{"formula": "BiMgO3", "sg": "R-3, rhombohedral", "xc": "HISS+SOC", "theoretical bandgap energy [eV]": 2.33}